First-principles data

Task: estimate the MACE-MPA-0 (machine-learned potential) result for AuZn₂Zr₃ in P4/mmm.
Answer: E_form -0.3 eV atom⁻¹

Q: What does PET-OMAD-S (machine-learned potential) give for Au₂MgMo in P4/mmm?
A: The E_form is -0.1 eV atom⁻¹.

Q: What does r2SCAN give for Sn3Ge3Se3STe2 in Cm?
A: The E_form is -0.2 eV atom⁻¹.

Q: What does r2SCAN give for Au₅CaZn in I-4m2?
A: The E_form is -0.5 eV atom⁻¹.